Simulation summary

Within r2SCAN with half a core hole, a hydroxyl's O at interstitial H (charge +1) in amorphous In-Ga-Zn oxide (In:Ga:Zn = 1:4:1) (remark: such values missed their lab check; a learned potential made the glass; some sites include a lasting rearrangement of the glass) is found to have an O K-edge onset shift relative to the same atom without the defect, averaged over the 6 sites bonded to 1 In and 1 Ga of 2.17 eV, an O K-edge onset shift relative to the same atom without the defect, averaged over the 3 sites bonded to 1 In and 2 Ga of 1.84 eV, a shift of the O K-edge absorption onset relative to the same atom without the defect, mean over the 4 sites bonded to 1 In, 1 Ga and 1 Zn of 2.10 eV, an O K-edge absorption centroid shift relative to the same atom without the defect, averaged over 32 sites of 1.30 eV, an O K-edge XAS center-of-mass shift relative to the same atom with no defect (bottom of the range over 32 sites) of 0.77 eV and an O K-edge absorption centroid shift relative to the same atom without the defect, maximum over 32 sites of 1.99 eV.
Within rev-vdW-DF2//r2SCAN+rVV10, the reaction HCl(g) → HCl(surface, split or whole) on β-Si3N4(10-10) (4.5 NH2/nm², 4.5 NH/nm²) after uptake of 1.5 HCl/nm² (1.32 nm² cell) (remark: not checked against measurements) is found to have a cumulative average reaction energy up to this coverage, starting from zero of -1.36 eV and a mean reaction energy between 0.8 nm⁻² and this coverage of -1.26 eV.
Within rev-vdW-DF2, CHOH adsorbed on Ru(0001) precovered with 1.3 hfac per nm² (1.59 nm² cell, hfac: hexafluoroacetylacetonate) (remark: this method missed its lab check on clean surfaces) is found to have a reaction energy to form it from the gases CH4, H2O and H2 of 0.97 eV.
the reaction SiH2I2* → SiH2I* + I* on Si-terminated tetragonal MoSi2(112) precovered with 1.8 C6H6 per nm² (1.65 nm² cell) was studied in harmonic transition-state theory on RPBE//rev-vdW-DF2, where its log10 of the reactive sticking probability at 300 °C, assuming no blocking by the layer equals -10.4.
Within CCSD(T)//ωB97X-D3(BJ), the polar dissociation of an isolated C2F5CH=CH2 molecule to CH2CHCF2CF2⁺ and F⁻ by electron impact (parent molecule: 3,3,4,4,4-pentafluoro-1-butene) (remark: not checked against measurements) is found to have a 0 K thermochemical limit for the reaction of 10.43 eV.
An O atom (bonded to 3 In and 1 Zn at 2.09 to 2.14 Å) in amorphous In-Zn-O with In:Zn = 5:1 (defect-free, quenched sample 3) was studied in r2SCAN with semicore states (remark: such values missed their lab check; a learned potential made the glass), where its ¹⁷O NMR quadrupolar coupling parameter C_Q equals 1.73 MHz.
Within r2SCAN-D4//ωB97X-D3(BJ), the gas-phase dissociative electron attachment e⁻ + Pd(MeCp)(allyl) → Pd(allyl)⁻ (rearranged) + MeCp (remark: not checked against measurements) is found to have a 0 K thermochemical limit for the reaction of 2.18 eV.
Within PBEsol on rescaled r2SCAN geometries, one oxygen atom introduced into the amorphous Ti47N33O20 structure (mean over cells, without zero-point energy) (remark: not checked against measurements; the glass itself settled at a site, which makes this unsure; a cell of the glass isn't fully settled; the settled glass's own saddles weren't calculated, which makes the barrier unsure; a most stable site has a host atom moved to another place, and a lower one may have been missed; one hop may have a higher saddle; an unconverged hop may be higher; exchange with the host's own atoms wasn't searched, and may be easier; for H in metallic glasses such barriers are mostly above the measured ones; a learned potential made the glass) is found to have an Ea for diffusion of 2.81 eV.
Within RPBE//r2SCAN+rVV10, the reaction O(g) → O(surface) on rearranged form of bare C54-TiSi2(001), after adsorbing 23.0 O per nm² (1.57 nm² cell) (remark: not checked against measurements; a rebuilt layer, which a real surface needn't reach) is found to have a cumulative average reaction energy up to this coverage, starting from zero of -6.57 eV.
the reaction SiH3CH3* → SiH2CH3* + H* on Ru/Si-terminated CsCl-type RuSi(110) precovered with 7.2 Cl per nm² (0.97 nm² cell) was studied in harmonic transition-state theory on rev-vdW-DF2 (remark: this method missed its lab check on clean surfaces' barriers; the layer rearranges into a higher form than its reference, and a lower one may exist; the surface itself rearranges), where its 200 °C forward rate constant, log10(k/s⁻¹) equals 7.7, its 300 °C forward rate constant, log10(k/s⁻¹) equals 8.6 and its 400 °C forward rate constant, log10(k/s⁻¹) equals 9.3.
Within HSE06-D3(BJ)//r2SCAN+rVV10 with a ωB97M-V cluster correction, the etch step (*Si)Si(OH)3 + H2O(g) → *SiH + Si(OH)4(g) (H2O breaking the last Si-Si back bond; once the site has reacted with 2 H2O) on H-terminated Si(110) (one H per surface Si atom) (1.25 nm² cell) (remark: r2SCAN+rVV10 missed its lab check on barriers; may include the relief of strain in an etched pit) is found to have a reverse barrier from the adsorbed products of 3.58 eV.
P/Mo(100) (1.3 P atoms/nm², most stable site) was studied in rev-vdW-DF2, where its frequency ν of the softest of the three localized P modes with the host held fixed equals 280 cm-1, its median of the three phosphorus vibration frequencies in the rigid-lattice approximation equals 282 cm-1 and its frozen-host frequency of the hardest of the three vibrational modes of the phosphorus atom equals 288 cm-1.
The reaction Hf(NH2)4* → Hf vacancy + Hf(NH2)4(g) at a top Hf atom (originally bonded to 6 F; already out on the surface, 6.3 Å from its lattice site) on F-terminated m-HfO2(-111) (18.3 F nm⁻²) (in a rebuilt form of the surface, 1.31 nm² cell) was studied in HSE06-D3(BJ)//r2SCAN+rVV10 (remark: not checked against measurements; the surface has many rebuilt forms, and lower ones may exist; the surface is metastable, as it has a lower form), where its ΔE_des of the etch product equals 4.26 eV.
Within transition-state theory with Eckart tunneling on PW6B95-D3(BJ)//ωB97X-D3(BJ), the gas-phase reaction Si(OCH3)3(CH2CH2CH3) + Si(OH)(OSiH3)3 → Si(OH)(OCH3)2(CH2CH2CH3) + Si(OCH3)(OSiH3)3 (second reactant: a molecular model of a lone silanol; surface modeled: silica) (remark: not checked against measurements; one step's saddle wasn't found in DFT) is found to have a log10 of the bimolecular rate constant in cm³/(molecule·s) at 100 °C (high-pressure limit) of -27.0, a log10 of the bimolecular rate constant in cm³/(molecule·s) at 200 °C (high-pressure limit) of -25.3, a log10 of the bimolecular rate constant in cm³/(molecule·s) at 300 °C (high-pressure limit) of -24.2 and a log10 of the bimolecular rate constant in cm³/(molecule·s) at 400 °C (high-pressure limit) of -23.3.
Within r2SCAN+rVV10, non-polar orthorhombic (Pbcn) HfO2 with La on 12.5% of the cation sites and compensating vacancies on 3.12% of the O sites, with the dopants clustered on neighbouring sites (stress-free, Hf28La4O62 cell) (remark: not checked against measurements; the polar phase is strongly distorted) is found to have an energy relative to the polar orthorhombic Pca2_1 phase of 73.0 meV per formula unit.
Within r2SCAN+rVV10//rev-vdW-DF2, AlH(CH3)2 adsorbed on Al-terminated θ-CuAl2(001) precovered with 3.8 (Cp) per nm² (1.83 nm² cell) (remark: the same calculation in rev-vdW-DF2 missed its lab check on clean surfaces; the surface itself rearranges; an adsorbed state may be short-lived; the search may have missed a lower arrangement of the layer; the clean surface's cell may differ in width; it binds differently on the clean surface) is found to have an E_ads − E_ads(clean surface), positive if weaker of 0.79 eV.
the reaction Ir(cod)(Cp)* + O* → Ir(cyclo[CH2CH2CHCHCH2CHCHCH])(Cp)* + OH* on Ir(100) (cod: 1,5-cyclooctadiene) was studied in harmonic transition-state theory on optB88-vdW//rev-vdW-DF2 (remark: the same calculation in rev-vdW-DF2 missed its lab check on barriers; an adsorbate's ring lies on the surface, and has nearly left its metal), where its log10 of the reverse rate constant in s⁻¹ at 300 °C, per site at unit coverages equals -25.3.
gaseous SiH3(NsBu2) (name: (di-sec-butylamino)silane (DSBAS)) was studied in binary-encounter-Bethe (BEB) theory on Hartree-Fock orbitals with an ωB97M-V threshold (remark: this method missed its lab check), where its maximum of the total ionization cross section σ_ion(E) for electron collisions equals 27.0 Å².
Within HSE06 hybrid DFT, In substituting for Cd in zinc-blende cadmium telluride (remark: this method missed its lab check) is found to have a most positive thermodynamically stable charge state of 1 e and a q_min (lowest stable charge state) of 0.00 e.
Within r2SCAN with half a core hole, an O atom (neighbours Ga at 1.85 Å (which has 4 O), In at 2.10 Å (6 O), In at 2.11 Å (6 O)) in amorphous InGaZnO_x (In/Ga/Zn molar ratio 1/2/1) (defect-free, quenched sample 6, 1 eV broadening, energy scale calibrated to ZnO's measured peak) (remark: such values missed their lab check; a learned potential made the glass) is found to have an onset energy of the oxygen K-edge NEXAFS spectrum at the 0.25 Mb level of 531.75 eV, an O K-edge XAS centroid (528–548 eV) of 538.64 eV, an energy position of peak 1 of 3 in the O K-edge X-ray absorption near-edge structure of 533.6 eV, an O K-edge absorption peak energy (2nd of 3 peaks) of 534.7 eV and an O K-edge absorption peak energy (3rd of 3 peaks) of 538.0 eV.
An O atom (of a hydroxyl; neighbours Ga at 1.87 Å (which has 4 O), In at 2.07 Å (6 O); H at 1.019 Å; 1.02 Å from the defect) at interstitial H (charge +1; as a hydroxyl; nearest metals Ga at 2.4 Å, In at 2.6 Å, In at 2.9 Å, In at 2.9 Å and In at 3.1 Å) in amorphous InGaZnO_x (In/Ga/Zn molar ratio 3/2/1) (1 eV broadening, energy scale calibrated to ZnO's measured peak) was studied in LAK with a full core hole on r2SCAN geometries (remark: such values missed their lab check; a learned potential made the glass; includes a lasting rearrangement of the glass), where its onset energy of the oxygen K-edge NEXAFS spectrum at the 0.25 Mb level equals 533.37 eV, its O K-edge XAS centroid (528–548 eV) equals 539.74 eV, its energy position of peak 1 of 2 in the O K-edge X-ray absorption near-edge structure equals 536.0 eV and its O K-edge absorption peak energy (2nd of 2 peaks) equals 538.9 eV.
A defect pair of substitutional Si and a Li interstitial in diamond-cubic germanium (Fd-3m) (at the measured lattice, charge +1, C2v symmetry, local vibrational mode: the 3rd highest of 6) was studied in r2SCAN meta-GGA, where its ν_harm equals 381 cm-1, its harmonic wavenumber for a supercell of 64 lattice sites with single-k-point sampling equals 380 cm-1 and its ω_harm (⁶Li substituted for ⁷Li at the defect Li) equals 407 cm-1.
Within RPBE on rescaled PBEsol geometries, a free-standing 1.27 nm diameter [110] nanowire of Co (Fm-3m) (30 atoms per repeat) is found to have a largest local magnetic moment on any atom of 1.85 μ_B, a lowest signed atom-resolved magnetic moment (positive along the largest moment) of 1.63 μ_B and a Σμ_i over all atoms in the 30-atom cell of 52.14 μ_B.
An H atom (neighbours Ga at 1.60 Å (which has 4 O); nearest O at 2.52 and 2.60 Å) at interstitial H (charge -1; as H on metal; nearest metals Ga at 1.6 Å, Ga at 2.3 Å, Ga at 3.0 Å, Ga at 3.1 Å and Ga at 3.2 Å) in amorphous form of Ga2O3 was studied in HSE06 on r2SCAN geometries (remark: such values missed their lab check, which had only other elements; a learned potential made the glass; usually not the lowest form at this charge), where its quadrupolar coupling C_Q(²H) equals 0.073 MHz and its EFG asymmetry parameter η equals 0.09.